Calculated properties

Sr2LaCu2GaO7 (space group Ima2), T/K = 300
functional: r²SCAN
lattice thermal conductivity: 3.0 W/(m K)
isotopically pure lattice thermal conductivity: 3.0 W/(m K)
lattice thermal conductivity in 100 nm grains: 2.5 W/(m K)
lattice thermal diffusivity: 1.2 mm²/s
isochoric heat capacity: 2.57 MJ/(m³ K)
heat capacity weighted anharmonic linewidth percent of frequency: 2.8

magnesium nitride (space group R-3c), T/K = 600
functional: r²SCAN
lattice thermal conductivity (a): 7.5 W/(m K)
lattice thermal conductivity (b): 7.5 W/(m K)
lattice thermal conductivity (c): 8.3 W/(m K)